With PBEsol, we obtain for the intermetallic HfZr2Ga2 (100) surface (space group P4/mbm) (7.2 Å slab) a surface energy of 2.27 J/m². Calculations on the lanthanum hafnium titanium oxide La4HfTi2O12 (space group R-3) with MACE-MPA-0 (machine-learned potential) yield a formation energy of -3.55 eV per atom. Calculations on a sheet of InSbSTe2 (space group Pm) (2 layers) with vdW-DF (remark: doubtful) yield an ionization energy of 5.34 eV. Calculations on CuAu-type copper indium sulfide with GW (G0W0@HSE06) yield a computed widest gap near the Fermi level of 0.753 eV and a computed gap between filled and empty levels of 0.753 eV. In experiments on CuInS2 (tetragonal, I-42d), the band gap is 1.5 eV (direct). With PBEsol, we obtain for HfSHBr (space group R3m) a hole mass (harmonic mean over directions) of 0.841 m_e. With SOGGA, we obtain for the (11-20) facet of magnesium cadmium mercury telluride Mg2CdHgTe4 (space group P3m1) (4.6 Å slab) an electron affinity of 3.28 eV. With r²SCAN, we obtain for gallium at the nickel position (Ga_{Ni}) in zirconium nickel silicide ZrNi2Si2 (space group I4/mmm) (1-in-10 replacement) a density of states within about 0.4 eV of the Fermi level of 0.452 states/eV per atom. Calculations on TaTi2Fe (space group Ama2) with LDA yield a density of states within about 0.4 eV of the Fermi level of 1.141 states/eV per atom. Calculations on the Zn2Cd3SeTe4 (100) surface (space group Imm2) (8.8 Å slab) with HSE06 yield a mean distance to the nearest neighbour of 2.641 Å, a distance between the film's outermost nuclei of 7.853 Å and a shortest distance between two atoms of 2.419 Å. Calculations on the ordered PbS0.75Se0.25 (100) surface (space group Pmmn) (4.2 Å slab) with PBEsol yield a surface energy of 0.26 J/m². Calculations on the (11-20) facet of magnesium sulfide MgS2 (space group R-3m) (5.9 Å slab) with PBEsol yield a surface energy of 0.68 J/m². Calculations on a neutral cerium vacancy (V_{Ce}) (18-fold site) in cerium platinum boride CePt4B (space group P6/mmm) (36-atom cell, μ_i = μ_i(pure element)) with PBEsol yield a formation energy of 3.84 eV.